{"compound": "rhombohedral Al2BaSb2O7", "space_group": "R32", "system": "free holes", "method": "r²SCAN+SOC", "highest power factor over relaxation time (300 K) [×10¹⁰ W/(m K² s)]": 6.7, "highest power factor over relaxation time (600 K) [×10¹⁰ W/(m K² s)]": 15, "highest power factor over relaxation time (900 K) [×10¹⁰ W/(m K² s)]": 20}
{"compound": "rock-salt BaO", "space_group": "Fm-3m", "system": "holes", "method": "r²SCAN+SOC", "highest power factor over relaxation time (300 K) [×10¹⁰ W/(m K² s)]": 29, "highest power factor over relaxation time (600 K) [×10¹⁰ W/(m K² s)]": 80, "highest power factor over relaxation time (900 K) [×10¹⁰ W/(m K² s)]": 130}
{"compound": "tetragonal WCu2Te4", "space_group": "P-42m", "method": "r²SCAN+rVV10 and r²SCAN", "elastic constant (C11) [GPa]": 69.1, "elastic constant (C12) [GPa]": 15.9, "elastic constant (C13) [GPa]": 10.3, "elastic constant (C33) [GPa]": 31.1, "elastic constant (C44) [GPa]": 9.8, "elastic constant (C66) [GPa]": 21.8}
{"compound": "Hf2V3Co", "space_group": "R-3m", "method": "PBEsol+SOC", "phonon energy below which half of the resistivity at 77 K lies [meV]": 15}